Formula; Space group; System; Theory; Remark; Result
Hf3SnC2 MAX phase; -; (0001) facet; DFT (r2SCAN); -; adsorption energy of whole H2O in r2SCAN -0.83 eV
monoclinic SnTeO4F2; P2_1/c; (100) facet; band alignment in G0W0 (on r2SCAN's bands); about 2.7 eV less on a face of like energy; "ionisation energy by G0W0 11.06 eV; electron affinity by G0W0 at the most stable face 7.77 eV"